{"formula": "CaCoOS", "sg": "Cmc2₁", "case": "neutral H at an interstitial site, pure-element reservoirs, 32-atom supercell", "xc": "r2SCAN meta-GGA", "formation energy [eV]": 0.83}
{"formula": "Bi₂SSe₂", "sg": "Pnma", "case": "(1 0 0) face, 11.5 Å thick film", "xc": "r2SCAN+D3(BJ)+SOC", "electron affinity [eV]": 4.63}
{"formula": "rock-salt ScS", "case": "Ni dopant on a Sc site, substitution level 1/16", "xc": "r2SCAN meta-GGA", "density of states within about 0.4 eV of the Fermi level [states/eV per atom]": 0.499}
{"formula": "Si₂GeSn", "sg": "P2/m", "case": "(1 0 0) face, 13.3 Å slab, dangling bonds saturated with H", "xc": "HISS+SOC", "calculated band gap [eV]": 0.88}